First-principles data

| Compound | Space group | Theory | Result |
|---|---|---|---|
| Zn<sub>6</sub>Au<sub>6</sub>Sc | Immm | r2SCAN | resistivity × MFP, worst axis 16.4 ×10⁻¹⁶ Ω m² |
| GaBi<sub>3</sub>O<sub>6</sub> | P2<sub>1</sub>/c | r2SCAN | calculated energy gap 2.55 eV |
| BiSb5 | Cc | r2SCAN+rVV10 | Fermi-level density of states 0.029 per eV per atom |
| SnGeSe2 | Pmc21 | r2SCAN+rVV10 | elastic constant C<sub>44</sub> 21.9 GPa; elastic constant C<sub>55</sub> 18.5 GPa; elastic constant C<sub>66</sub> 36.2 GPa |